DFT results

| crystal | system | functional | remark | minimum segregation energy over all sites, relative to an interstitial site in bulk Mo (negative if bound) [eV] |
|---|---|---|---|---|
| B at a Σ = 11 (332)[1-10] symmetric tilt GB in body-centred cubic Mo | area per solute atom of 0.93 nm² | DFT-PBEsol | the same calculation in r2SCAN missed its lab check | -2.30 |